First-principles data

r²SCAN, quasi-harmonic to first order run on MgSc2N in Pmmn, no. 59 finished: mean linear thermal expansion coefficient at room temperature from r2SCAN = 10.25 10⁻⁶/K, r2SCAN average linear TEC in the range 300–1000 K = 11.4 10⁻⁶/K, average Grüneisen parameter at room temperature (r2SCAN) = 1.15, thermal pressure coefficient αK_T at room temperature calculated with r²SCAN = 2.35 MPa/K
r²SCAN run on SnTiO4(100) surface in Cmm2, no. 35 finished: surface energy per unit area = 1.24 J/m2
r²SCAN with the coupling to phonons run on SnIrCa in Pnma, no. 62 finished: r2SCAN Sommerfeld coefficient = 5.19 mJ/(mol K²)
DD-r²SCANH with spin-orbit coupling run on Ta2Cu3Tl3S8 in C2, no. 5 finished: excess of the smallest direct bandgap over the fundamental bandgap at the DD-r2SCANH level = 0.35 eV
Boltzmann equation in r²SCAN run on Cr4InNiSe8 in F-43m, no. 216 (remark: without scattering by spins) finished: ratio of maximum to minimum directional lattice thermal conductivity at room temperature from the Boltzmann transport equation with the r2SCAN functional = 1.00, minimum principal component of κph(300 K) from the BTE at the r²SCAN level = 8.36 W/mK, orientationally averaged κ_lat at room temperature from r2SCAN = 8.4 W/mK
r²SCAN+rVV10 run on Ni13Co3(111) surface in Im-3m, no. 229 finished: work function Φ = 5.02 eV
r²SCAN+rVV10, with independent particles run on HfSe in P-6m2, no. 187 finished: film extinction coefficient at 365 nm = 2.19, film refractive index at 365 nm = 2.71
phonons at Γ and the response to a field (r²SCAN) run on CdMg5O6 in C2/m, no. 12 finished: ε_static as supplied to AMSET = 12.6, effective polar phonon energy = 77 meV
r²SCAN run on Cu5La4Sb8 in P4mm, no. 99 finished: average interband ε2 from 800 to 2500 nm = 14.2, average C_abs/V of a small sphere in water (λ = 700–1350 nm) = 5.9 μm² per μm³, average C_abs/V of a small sphere in water (λ = 400–700 nm) = 13.3 μm² per μm³
r²SCAN, for the best-conducting or the mean polarisation run on SnIrLa3 in Pnma, no. 62 (remark: above a zero of ε1 at 0.17 eV that is too damped to count) finished: lowest plasmon energy ħω_p (highest-conductivity or averaged polarization) = 12.14 eV
r²SCAN run on xenotime YPO4 in I41/amd, no. 141 finished: me* = 1.87 mₑ
r²SCAN run on Sr3Al2Ge4 in C2/m finished: G = 37 GPa, E = 89 GPa